First-principles data

Ni3Pd5 (P4/mmm) | DFT-r2SCAN | spectral width of the hyperbolic regime: 0.00 eV | interband ε_2 averaged over 800–2500 nm: 38
C₂₄H₁₆Cl₄I₂N₄O₄Ru₂ (P1̄) | r2SCAN+rVV10 | theoretical minimum direct band gap: 2.30 eV | theoretical fundamental gap including spin–orbit effects: 2.22 eV
Ca₂IrAgN (P4/mmm) | DFT-r2SCAN | perceptual lightness L*: 77 | CIE a*: 1 | CIELAB b*: -1 | C* value in CIELAB color space: 1
InTiSe2 (R3m) | DFT-r2SCAN | real part of the dielectric constant at a wavelength of 633 nm: 1.4 | optical dielectric constant (imaginary part, 633 nm): 7.3
K₃LiTl₂I₆ (C2/m) | r2SCAN+rVV10 | theoretical minimum direct band gap: 3.60 eV | theoretical fundamental gap including spin–orbit effects: 3.18 eV
C₄H₉N₉O₅ (P1̄) | r2SCAN+rVV10 shifted to the HSE06 gap | theoretical absorption edge offset above E_g: 0.01 eV | photon energy at which the direct absorption coefficient reaches 10 μm⁻¹: 3.80 eV | direct absorption coefficient at 589 nm: 0.00 per μm | ideal solar cell efficiency for a 0.5 μm thick absorber with direct absorption only: 8.6 %
Na₃U₃TaN₈ (R3̄m) | DFT-HSE06 | theoretical E_g: 2.24 eV
SrGe₂O₃S₂ (P2₁/c) | DFT-r2SCAN | G: 21.5 GPa | modulus of elasticity: 55.3 GPa | Poisson's ratio (μ): 0.29 | density: 3.85 g/cm3 | K: 41.3 GPa | A^U: 0.76; vs observed: SrGe2O3S2 (monoclinic): density 3.882 g/cm³ (calculated from X-ray cell)
Cs₄Y₃PaS₈ (R3̄m) | DFT-HSE06 | theoretical E_g: 0.00 eV
SrCa₃La₂Sb₂O₁₂ (P1) | DFT-r2SCAN | energy above hull (E_hull): 0.0 meV/atom | cohesion energy: 5.67 eV/atom | density: 5.51 g/cm3 | heat of formation with spin-orbit effects included: -2.913 eV/atom
LaRhZn₂ (Cmcm) | DFT-r2SCAN (remark: metallic, and in good metals electrons carry most of the heat) | K/G: 3.75 | longitudinal wave velocity: 3.61 km s⁻¹ | shear-wave speed c_s: 1.60 km s⁻¹ | Debye-averaged speed of sound: 1.81 km s⁻¹ | Θ_D: 199 K | minimal lattice thermal conductivity (k_min): 0.52 W m⁻¹ K⁻¹
Sc3Si (Pnma) | DFT-r2SCAN | average atomic basin volume of scandium from Bader analysis: 17.4 Å³ | average atomic basin volume of silicon from Bader analysis: 35.4 Å³
Mg₁₄MnCrO₁₆ (Pmmm) | r2SCAN+U | DOS effective mass m_d* of the conduction band: 4.4 mₑ | effective density of states for electrons at T = 300 K: 2.3e+20 cm^-3 | separation between the lowest conduction band and the next one of the same spin: 0.40 eV | hole eff. mass: 8.5 mₑ | DOS effective mass m*_DOS (holes): 7.1 mₑ | effective density of states for holes at T = 300 K: 4.7e+20 cm^-3
TlCaSeI (R3m) | r2SCAN+rVV10 | VB1–VB2 splitting: 0.70 eV
La₂Au₂Sn (Immm) | DFT-r2SCAN | spectral reflectance R(λ) at 450 nm: 48 % | spectral reflectance R(λ) at 550 nm: 52 % | spectral reflectance R(λ) at 633 nm: 55 % | spectral reflectance R(λ) at 650 nm: 58 %
Ag₃ZrI₂Cl₆ (C2/m) | r2SCAN+rVV10 | E_f: -1.13 eV/atom
Ba₂NiAuAs₂ (P6̄m2) | r2SCAN+rVV10 | unscreened intraband plasma energy: 3.01 eV | minimum unscreened ħω_p over polarizations: 0.23 eV | lowest volume plasmon energy E_p: 11.35 eV | total solar absorptance of an opaque surface: 60 % | T_vis of a 10 nm film: 46 % | spectral width of the hyperbolic regime: 0.16 eV
Sr4Pt3Cu (Pmm2) | DFT-r2SCAN | distance between the nearest platinum and copper atoms: 2.55 Å | first-neighbor distance r(Pt–Pt): 2.80 Å | distance between the nearest strontium and copper atoms: 3.11 Å | distance between the nearest strontium and platinum atoms: 3.11 Å
LiV₂F₁₀·2H₂O (P1) | r2SCAN+U+rVV10 | in-plane conduction-band effective mass: 49 mₑ | DOS effective mass m_d* of the conduction band: 23 mₑ | effective density of states for electrons at T = 300 K: 2.7e+21 cm^-3 | separation between the lowest conduction band and the next one of the same spin: 0.03 eV | energy offset to the CBM of the other spin channel: 0.00 eV | hole eff. mass: 9.5 mₑ
Cs₂UBr₂Cl₄ (I4/mmm) | r2SCAN+U | VBM-referenced center of mass of the occupied Br 4p partial DOS: -1.69 eV | Cl 3p electron count per atom (filled states): 5.4 | VBM-referenced center of mass of the occupied Cl 3p partial DOS: -2.46 eV
SrRhSn₂ (Cmcm) | DFT-r2SCAN | unscreened intraband plasma energy: 4.34 eV | minimum unscreened ħω_p over polarizations: 3.48 eV | lowest volume plasmon energy E_p: 12.78 eV | total solar absorptance of an opaque surface: 47 % | T_vis of a 10 nm film: 40 % | spectral width of the hyperbolic regime: 0.00 eV
Sc₂ZrCu₃Al₃ (Amm2) | DFT-r2SCAN (remark: metallic, and in good metals electrons carry most of the heat) | K/G: 2.00 | longitudinal wave velocity: 6.13 km s⁻¹ | shear-wave speed c_s: 3.35 km s⁻¹ | Debye-averaged speed of sound: 3.74 km s⁻¹ | Θ_D: 437 K | minimal lattice thermal conductivity (k_min): 1.1 W m⁻¹ K⁻¹
Y₂InNpO₈ (Cmmm) | DFT-r2SCAN | mean net atomic charge of Y from Bader analysis: 2.28 e | mean net atomic charge of In from Bader analysis: 1.98 e | mean net atomic charge of Np from Bader analysis: 2.96 e | mean net atomic charge of O from Bader analysis: -1.19 e
LaMgTl (P6̄2m) | DFT-r2SCAN | real part of the dielectric constant at a wavelength of 633 nm: -5.4 | optical dielectric constant (imaginary part, 633 nm): 30